Simulation summary

* monoclinic Hf₂Zr₄Pt₃AuNi₂Al₆ (#8): HSEsol (remark: doubtful: the cell and its end members may not have kept one structure) energy of mixing from HfZr2Pt2NiAl3 and HfZr2Au2NiAl3 in the Amm2 structure 4.627 meV/atom
* HfZr2PtAuNiAl3 (Imm2): LDA (remark: doubtful: it includes the strain energy of another functional's geometry) energy of mixing from HfZr2Pt2NiAl3 and HfZr2Au2NiAl3 in the Amm2 structure 6.610 meV/atom